Computed values

When B bound to the Al vacancy in Mo₃Al (#223) (B next to 12 Mo) is calculated with PBEsol on rescaled r²SCAN geometries (remark: not checked against measurements), the interstitial B–vacancy binding energy without zero-point correction (positive = attractive) is 4.55 eV and the B–vacancy binding energy (relative to interstitial B, positive for attraction, with r2SCAN ZPE correction) is 4.62 eV.
When B bound to the Mo vacancy in molybdenum phosphide (#187) (B next to 3 P and 3 Mo) is calculated with r2SCAN (remark: not checked against measurements), the interstitial B–vacancy binding energy without zero-point correction (positive = attractive) is 0.82 eV and the Eb of interstitial B to the vacancy (with ZPE, Eb > 0 for attraction) is 0.82 eV.
We ran PBEsol on rescaled r²SCAN geometries on B trapped at a vacancy of C in VC (Fm-3m) (B next to 6 V) (remark: not checked against measurements; run without spin, though r2SCAN would give the crystal moments) and found that its interstitial B–vacancy binding energy without zero-point correction (positive = attractive) is 0.84 eV and its B–vacancy binding energy (relative to interstitial B, positive for attraction, with r2SCAN ZPE correction) is 0.85 eV.
When B trapped at a vacancy of Al in Ru2Al3 (I4/mmm) (the lowest of the inequivalent Al sites, B next to 4 Ru and 1 Al) is calculated with r2SCAN (remark: not checked against measurements), the interstitial B–vacancy binding energy without zero-point correction (positive = attractive) is 2.93 eV and the Eb of interstitial B to the vacancy (with ZPE, Eb > 0 for attraction) is 2.96 eV.